Simulation summary

MgO (Fm-3m), (210) surface, 15.9 Å slab, cut between atomic planes 0.94 Å apart, with Mg and O outermost on both sides, reconstructed in a cell of 4.20 × 9.38 Å by r2SCAN meta-GGA (remark: on a k-mesh that may miss the band edges) => theoretical band gap E<sub>g</sub> of the slab (surface states included) 4.12 eV
Si (Fd-3m, no. 227), (111) face, 28.3 Å thick slab, cleaved between atomic planes separated by 2.36 Å, reconstructed in a 3.85 Å × 6.66 Å surface cell by r2SCAN meta-GGA (remark: on a k-mesh that may miss the band edges) => theoretical band gap E<sub>g</sub> of the slab (surface states included) 0.38 eV
C (Fd-3m, no. 227), (111) face, 18.5 Å thick slab, cleaved between atomic planes separated by 1.54 Å, reconstructed in a 2.52 Å × 4.36 Å surface cell by r2SCAN meta-GGA (remark: on a k-mesh that may miss the band edges) => theoretical band gap E<sub>g</sub> of the slab (surface states included) 0.48 eV
rearranged form of amorphous Si3N4 with NH2 and NH, then modified (added HCl: 5.2 per nm²), recoil ejection of NH4 from the surface, kick along the outward normal to the group NH4 as a whole, which has no covalent bonds to the surface and whose N lies 1.01 Å below the highest atom, 1.16 nm² cell at 0 K by r2SCAN meta-GGA (remark: a learned potential made the glass; on a coarse k-mesh that may miss the band edges) => theoretical slab band gap before the recoil 4.33 eV
amorphous SiO2 with 2.1 OSiMe3 and 2.1 OH per nm², recoil ejection of H from the surface, kick along the outward normal to the H atom, which has 1 H-C bond to the surface and is outermost, 1.45 nm² cell at 0 K by r2SCAN meta-GGA (remark: a learned potential made the glass; on a coarse k-mesh that may miss the band edges) => theoretical slab band gap before the recoil 5.70 eV
slab of Si<sub>0.5</sub>Ge<sub>0.5</sub>(100)-(2×1) with one Cl at each end of every surface dimer, recoil ejection of GeCl from the surface, kick 25° from the outward normal at a random open azimuth to the group GeCl as a whole, which has 2 Ge-Ge and 1 Ge-Si bonds to the surface and whose Ge lies 2.05 Å below the highest atom, 1.22 nm² cell at 0 K by r2SCAN meta-GGA (remark: on a coarse k-mesh that may miss the band edges) => theoretical slab band gap before the recoil 1.51 eV